First-principles data

[HSE06] rhombohedral perovskite AlLaO3, Hf atom occupying an Al lattice site, on 1 of 8 sublattice sites (remark: doubtful: it includes the strain energy of another functional's geometry): ΔE_sub = 1.95 eV
[DD-RSH-CAM] Br2H4MnO2 in C2/m, Te atom occupying a Br lattice site, on 1 of 8 sublattice sites (remark: not the ground state; doubtful): calculated largest E_g near the Fermi energy = 2.698 eV, calculated HOMO-LUMO gap = 2.217 eV, net spin magnetisation per cell = 19 μ_B, largest atomic spin magnetic moment = 4.685 μ_B